Simulation summary

| Crystal | Symmetry | Functional | Remark | Result |
|---|---|---|---|---|
| AuCuTe2 | P3m1 | PBEsol | without LO-TO splitting | highest optical phonon frequency at Γ 190 cm⁻¹ |
| Ge3SeS5 | R3 | HSE06+D3(BJ) | - | average electron effective mass 0.32 m₀ |